compound  system  theory  remark  harmonic free energy of adsorption at 10 Pa (200 °C) [eV]  harmonic free energy of adsorption at 10 Pa (300 °C) [eV]  harmonic free energy of adsorption at 10 Pa (400 °C) [eV]
HCHO on the Si-terminated (111) surface of C54-phase TiSi2  -  rev-vdW-DF2  this method missed its lab check on binding energies  -0.21  0.05  0.31
CH3CHO on the (111) surface of rhodium  -  r2SCAN+rVV10//rev-vdW-DF2  the same calculation in rev-vdW-DF2 missed its lab check on binding energies; some starts fell apart, so it may be short-lived; the slab's lower magnetic state isn't used  0.08  0.35  0.62
CO2 adsorbed on Cu(111)  -  r2SCAN+rVV10//rev-vdW-DF2  the same calculation in rev-vdW-DF2 missed its lab check on binding energies  0.73  0.92  1.10
SiCl3N(CH3)2 adsorbed on Si-terminated Mo3Si(110)  -  r2SCAN+rVV10//rev-vdW-DF2  the same calculation in rev-vdW-DF2 missed its lab check on binding energies; an adsorbed state has a lower form, perhaps behind a barrier  0.49  0.76  1.03
MoH2(EtCp)2 adsorbed on Mo(110)  -  rev-vdW-DF2  this method missed its lab check on binding energies  -3.52  -3.23  -2.94
HF adsorbed on Si-terminated t-MoSi2(112)  -  optB88-vdW//rev-vdW-DF2  the same calculation in rev-vdW-DF2 missed its lab check on binding energies  0.65  0.83  1.02
Ru(acac)2(CO)2 adsorbed on Ru(10-15)  acac: acetylacetonate  r2SCAN+rVV10//rev-vdW-DF2  the same calculation in rev-vdW-DF2 missed its lab check on binding energies; some starts fell apart, so it may be short-lived  -2.59  -2.23  -1.88
CF4 on the (111) surface of iridium  -  optB88-vdW//rev-vdW-DF2  the same calculation in rev-vdW-DF2 missed its lab check on binding energies  0.82  1.02  1.22
CH2CCHCCH adsorbed on Al/Ir-terminated IrAl(110)  -  RPBE//rev-vdW-DF2  the same calculation in rev-vdW-DF2 missed its lab check on binding energies  -0.62  -0.30  0.03
Al(iPr-amd)Cl2 adsorbed on Al-terminated θ-CuAl2(001)  iPr-amd: N,N'-diisopropylacetamidinate  rev-vdW-DF2  this method missed its lab check on binding energies  0.44  0.80  1.16
AlH(CH3)Br adsorbate on Al-terminated γ-TiAl (110)  -  r2SCAN+rVV10//rev-vdW-DF2  the same calculation in rev-vdW-DF2 missed its lab check on binding energies; some starts fell apart, so it may be short-lived; the slab's lower magnetic state isn't used  -0.67  -0.40  -0.13
Al(CH2CHCH2)I2 adsorbed on Al/Co-terminated CoAl(110)  -  RPBE//rev-vdW-DF2  the same calculation in rev-vdW-DF2 missed its lab check on binding energies; an adsorbate has partly split; close to its periodic image, so may depend on the cell's size; some starts fell apart, so it may be short-lived  0.04  0.37  0.69
Al(C2H5)3 adsorbed on the Al/Rh-terminated RhAl(110) surface  -  r2SCAN+rVV10//rev-vdW-DF2  the same calculation in rev-vdW-DF2 missed its lab check on binding energies  -0.52  -0.21  0.09
CH3I adsorbed on the Si-terminated CoSi2(111) surface  -  rev-vdW-DF2  this method missed its lab check on binding energies  0.67  0.89  1.10
adsorbed HCN on the Si-terminated (011) facet of IrSi (axes chosen so that b < a < c)  -  rev-vdW-DF2  this method missed its lab check on binding energies  -0.03  0.22  0.48
SiBr2(CH3)2 adsorbed on W(110)  -  optB88-vdW//rev-vdW-DF2  the same calculation in rev-vdW-DF2 missed its lab check on binding energies  0.32  0.57  0.82
SiH3Cl adsorbed at the Ru/Si-terminated (110) face of CsCl-type RuSi  -  RPBE//rev-vdW-DF2  the same calculation in rev-vdW-DF2 missed its lab check on binding energies; some starts fell apart, so it may be short-lived  0.27  0.52  0.77
HCl adsorbed on the Mo/N-terminated (001) surface of β-Mo2N  -  r2SCAN+rVV10//rev-vdW-DF2  the same calculation in rev-vdW-DF2 missed its lab check on binding energies; some starts fell apart, so it may be short-lived  0.45  0.64  0.83
SiI3N(CH3)2 adsorbed on Si-terminated Mo5Si3(110)  -  r2SCAN+rVV10//rev-vdW-DF2  the same calculation in rev-vdW-DF2 missed its lab check on binding energies  0.39  0.68  0.96
C2H4 adsorbed on Si-terminated PtSi(011) (axes b < a < c)  -  optB88-vdW//rev-vdW-DF2  the same calculation in rev-vdW-DF2 missed its lab check on binding energies  -0.48  -0.22  0.04
ring fragment cyclo[CH2CH2CH2CH2CH2] adsorbed on the Al-terminated Al3Ti(110) facet  -  r2SCAN+rVV10//rev-vdW-DF2  the same calculation in rev-vdW-DF2 missed its lab check on binding energies  0.77  0.99  1.21
SiI2 adsorbed on Si-terminated ZrSi2(021) (axes c < a < b)  -  RPBE//rev-vdW-DF2  the same calculation in rev-vdW-DF2 missed its lab check on binding energies  -0.24  0.03  0.30
F atom adsorbed on the Co(0001) surface  -  RPBE//rev-vdW-DF2  the same calculation in rev-vdW-DF2 missed its lab check on binding energies  -2.85  -2.64  -2.43
Al(N(CH3)2)2(CH3) adsorbed on Al-terminated Al3Ta(110)  -  optB88-vdW//rev-vdW-DF2  the same calculation in rev-vdW-DF2 missed its lab check on binding energies  -1.24  -0.91  -0.57